Crystal, Symmetry, Theory, Formation energy [eV atom⁻¹]
KNa2Th2Mg4P4N2Cl, I4/mmm, r²SCAN+rVV10, -1.30
Y6ZrN6F2, R-3m, r²SCAN+rVV10, -2.42
KSc2AsS2, "P-3m1, #164", r²SCAN+rVV10, -1.90
CsZr12Si12Te7Se5I, "Amm2, #38", r²SCAN+rVV10, -1.07